Calculated properties

| Compound | Space group | Case | Functional | Perpendicular relaxation of the outermost oxygen atoms away from the slab's central plane [Å] |
|---|---|---|---|---|
| GaAlO3 | Pna21 | (010) surface, ending in half a plane of O over half a plane of O, Al, Ga2AlO3, O, O, Ga2AlO3, Al and 2 O | DFT (r2SCAN) | 0.12 |